{"formula": "pyrochlore lanthanum hafnate", "xc": "revPBE+D3", "remark": "the highest of several", "LO phonon frequency at Γ [1/cm]": 634}
{"formula": "beta-cesium sulfate", "xc": "PBE+D3", "remark": "the highest of several in any direction", "LO phonon frequency at Γ [1/cm]": 1108}
{"formula": "geikielite (MgTiO3)", "sg": "R-3", "xc": "PBE0", "remark": "the highest of several in any direction", "LO phonon frequency at Γ [1/cm]": 834}
{"formula": "CrBr3", "sg": "R-3", "xc": "PBE+U", "remark": "the highest of several in any direction", "LO phonon frequency at Γ [1/cm]": 295}
{"formula": "wittichenite BiCu3S3", "xc": "BLYP", "remark": "the highest of several in any direction", "LO phonon frequency at Γ [1/cm]": 304}
{"formula": "scheelite calcium tungstate", "xc": "r²SCAN+rVV10", "remark": "the highest of several in any direction", "LO phonon frequency at Γ [1/cm]": 907}
{"formula": "Bi2Mo2O9", "sg": "P21/c", "xc": "r²SCAN+D4", "remark": "the highest of several in any direction", "LO phonon frequency at Γ [1/cm]": 927}
{"formula": "monoclinic magnesium tungstate", "xc": "DFT (r2SCAN)", "remark": "the highest of several in any direction", "LO phonon frequency at Γ [1/cm]": 924}